Calculated properties

According to RPBE//rev-vdW-DF2, Ir(100) with adsorbed CCHCO (remark: the same calculation in rev-vdW-DF2 missed its lab check) has a reaction energy to form it from the gases CH4, H2O and H2 of 4.51 eV. At the DFT (LDA) level, Ca/W-codoped HfO2 in the antipolar Pbca phase, 6.25 cation% Ca and 6.25 cation% W (stress-free, one quasi-random Hf28Ca2W2O64 cell) (remark: not checked against measurements) shows a ΔE relative to the polar Pca2_1 phase of -16.9 meV per formula unit. At the CCSD(T)//ωB97X-D3(BJ) level, gas-phase ligand exchange between Ta(CH3)2I3 and Al(CH3)3 to form Ta(CH3)3I2 and Al(CH3)2I (remark: not checked against measurements) shows a ΔH_rxn at 298 K of -15.2 kJ mol⁻¹. At the HISS level, the vacancy–zinc complex (V_N–Zn_Al) in wurtzite aluminum nitride (space group P6_3mc) (net spin 0 μB at charge +2 and 1 μB at charge +1) (remark: such values missed their lab check) shows an E(q = +2, Req of q = +1) − E(q = +2, Req of q = +2) of 1.25 eV, a S (q = +2, from the q = +1 geometry) of 33, an effective phonon energy ħΩ in charge state +2, along the +2/+1 configuration coordinate of 33 meV, an E(q = +1, Req of q = +2) − E(q = +1, Req of q = +1) of 1.29 eV, a S (q = +1, from the q = +2 geometry) of 33 and an effective phonon energy ħΩ in charge state +1, along the +2/+1 configuration coordinate of 35 meV. According to DFT-r2SCAN, an antimony atom occupying a silicon lattice site (Sb_Si) in sinoite (disilicon dinitride oxide) (net spin 0 μB at charge +1 and 1 μB at charge 0) has a configuration coordinate displacement ΔQ for the +1/0 transition of 4.20 amu^½ Å and a maximum atomic displacement between charge states +1 and 0 of 0.53 Å. At the r²SCAN+rVV10 level, the reaction O-H* + Ti(OiPr)4 → O-Ti(OiPr)3* + iPrOH (first ligand exchange) on monoclinic ZrO2(-111), hydroxylated with 2.3 nm⁻² terminal OH, 2.3 nm⁻² bridging OH and 2.3 nm⁻² H2O (1.33 nm² cell) (remark: this method missed its lab check on barriers) shows a forward reaction barrier from the adsorbed state of 0.77 eV, an energy of the transition state above the separated reactants of -1.88 eV and a reverse barrier from the adsorbed products of 0.08 eV. According to DFT-HSE06, P on Se's site beside P on Se's site in the same plane in free-standing monolayer 2H-WSe2 (remark: not checked against measurements) has a binding energy Eb (neutral defects, energy released on pairing) of 0.07 eV. According to r²SCAN with semicore states, an O atom (bonded to 1 In, 1 Ga and 1 Zn at 1.82 to 2.08 Å) in amorphous phase of In-Ga-Zn-O with 4:1:1 cation stoichiometry (defect-free, quenched sample 5) (remark: such values missed their lab check; a learned potential made the glass) has a ¹⁷O quadrupole coupling C_Q (eQV_zz/h) of 4.26 MHz. At the DFT-HSE06 level, an O vacancy near the amorphous SiO2/β-Ga2O3(010) interface (3.7 Å into the β-Ga2O3 from interface 1, at a site bonded to 3 Ga) (remark: one site in one model) shows a total spin magnetic moment (q = +1) of 1 μB, a smallest Ga-Ga interatomic distance across the vacant site (charge state +1) of 3.56 Å and a maximum Hirshfeld spin moment on a single atom (Ga), charge state +1 of 0.45 μB. At the ωB97X-D3(BJ) level, the precursor complex in the gas-phase ligand metathesis of Ta(CH3)3Cl2 with GeH4 giving TaH(CH3)3Cl and GeH3Cl (singlet) shows a d(Ta–Cl) for the bond broken by the reaction of 2.33 Å, a Mayer bond order of the Ta–Cl bond broken in the reaction of 1.12, a d(Ge–H) for the bond broken by the reaction of 1.54 Å, a Mayer bond order of the Ge–H bond broken in the reaction of 0.93, a r(Ta–H) for the bond made in the reaction of 3.26 Å and a Mayer bond order of the Ta–H bond formed in the reaction of 0.04. At the ωB97M-V/SMD//B3LYP-D4 level, the first transition state for Ga–O bond cleavage in Ga(OH)2(H2O)-OGa(OH)2(H2O) (Ga2O3 cluster model) by HCl in water (3 further explicit waters, etchant at 1 mol/L, its parts already together, a path on which the metal first binds the new group; at this point: Ga-Cl forms and H transfer) shows a Ga(central)–O(leaving) Wiberg index of 0.47, a partial charge on the central Ga from IAO population analysis of 1.23 e, an IAO partial charge of the leaving oxygen atom of -0.82 e and a forming-bond Ga–Cl Wiberg index of 0.44. According to DFT-r2SCAN, AlTi2C (space group P6_3/mmc) (MAX-phase structure, in shear on (0001) along [2-1-10], other stresses relaxed) has a lowest phonon frequency at 12.2% shear strain (small-supercell wavevectors, translational modes excluded, negative if imaginary) of 1.42 THz. At the ωB97M-V/C-PCM//B3LYP-D4 level, the aqueous cleavage of the In-O bond of In(OH)2(H2O)-OZn(OH)(H2O)2 (a cluster model of an oxide of In, Ga, Zn or Sn, such as IGZO or ITO) by oxalic acid (3 further explicit waters, etchant at 1 mol/L, a path on which the metal first binds the new group) (remark: this method missed its lab check; the change with temperature is unreliable; the metal has fewer neighbors than in many solids, so may react far more easily than its film; the metal may hold too few waters; ωB97M-V's barriers on metals are below measured ones; forms with a further bridge, which can be much lower, were left out) shows a per-bond log10 TST rate (rate in s⁻¹) for 1 M etchant at T = 80 °C of 5.0. At the rev-vdW-DF2 level, the activated complex for phosphorus diffusion into the silicon-terminated (110) face of Mo3Si (1.5 P atoms/nm², between its most stable site on the surface and that up to 2.15 Å deep) (remark: the saddle leads to a state with a displaced host atom) shows a maximum relaxation distance of any host atom of 1.28 Å and an elastic strain energy stored in the host lattice of 4.34 eV. According to DD-r²SCAN, the vacancy–sulfur complex (V_Ga–S_As) in zinc-blende gallium arsenide (space group F-43m) (in its lowest form at each charge) has a min eig(Pij), elastic dipole tensor, q = -2, EF − E_VBM = 0 (positive for expansion) of -8.3 eV, a P2 (principal elastic dipole components ordered P1 ≤ P2 ≤ P3, positive = expansive), q = -2, EF = E_VBM of -8.3 eV and a P_max(q = -2, EF = E_VBM), largest eigenvalue of the elastic dipole tensor (positive = expansion) of -6.2 eV. At the ωB97M-V//ωB97X-D3(BJ) level, the protonolysis reaction BCl2CH3(g) + HCl(g) → BCl3(g) + CH4(g) (remark: this method missed its lab check on activation energies) shows a singlet TS enthalpy relative to isolated reactants (T = 298 K) of 129.0 kJ mol⁻¹.